First-principles data

Within DFT (LDA), orthorhombic intermetallic Li₂Al₃Ag₃ in Pmmm, orthorhombic (m/n superlattice, m = 1, n = 1) is found to have a computed E_gap of 0.0 eV.
Within DFT-PBE, hexagonal lanthanum cerium chloride (LaCeCl₆) in P6̄, hexagonal (remark: doubtful: the gap is so narrow that the bands may be crossed or inverted) is found to have a computed E_gap of 0.1 eV.
Within DFT-PBE, Co2NiPtSi4 in Pmm2 (1 + 1 superlattice) (remark: doubtful) is found to have a density of electronic states g(E) within roughly 0.4 eV on either side of the Fermi level of 0.454 states/eV per atom.
A nanosheet of BiSSbTe₂ (bilayer, one layer rotated by 180°, Te directly above Sb) was studied in MACE-MPA-0+D3(BJ) (machine-learned potential), where its bilayer binding energy equals 0.392 J m-2.
Within DFT (LDA), a nanosheet of GeHgSe₂ (remark: doubtful) is found to have an IP of 5.7 eV.
orthorhombic intermetallic Ti₂TaVMo₂ in Imm2, orthorhombic (m/n superlattice, m = 1, n = 1) was studied in PET-OMAD-S (machine-learned potential), where its elastic Debye temperature θD equals 317.8 K.
Within DFT (r2SCAN), monoclinic CMoNTa₂W in Pm, monoclinic (m/n superlattice, m = 1, n = 1) is found to have a density of electronic states g(E) within roughly 0.4 eV on either side of the Fermi level of 0.451 states/eV per atom.
A nanosheet of cadmium scandium selenide (CdSc₂Se₄) (two monolayers in the same orientation, selenium above scandium) was studied in PBE+D3(BJ), where its IP equals 5.4 eV.